Computed values

At the GFN1-xTB (tight binding) level, rhombohedral InAl3P2As2 [R3m] (+2% biaxial strain in the (0001) plane, other dimensions held) shows a strain energy of 8.293 meV atom⁻¹ and a mean biaxial stress (tension positive) of 2.813 GPa.

According to PBEsol, NiAs-type BaO [P63/mmc] (+2% biaxial strain in the (10-10) plane, other dimensions held) has a strain energy of 7.990 meV atom⁻¹ and a mean biaxial stress (tension positive) of 3.316 GPa.

According to r2SCAN, triclinic Na2BeGeSe3S [P1] (+0.75% biaxial strain in the (001) plane) has a strain energy of 0.861 meV atom⁻¹ and a mean biaxial stress (tension positive) of 0.583 GPa.

According to PBEsol, rhombohedral In3Al2N2P3 [R3m] (+1.2% uniaxial strain along [1-100]) has a strain energy of 0.915 meV atom⁻¹ and an applied uniaxial stress (σ > 0 for tension) of 1.255 GPa.